At the r2SCAN+rVV10 level, NiS (Fm-3m) shows a density of 5.44 g/cm³, a cohesive energy of 4.46 eV/atom and a states at Fermi level of 0.037 per eV per atom. Measurements on NiS (phase not stated) find a density of 5.6 g/cm³ and a cohesive energy of 797 kJ/mol (heats of formation).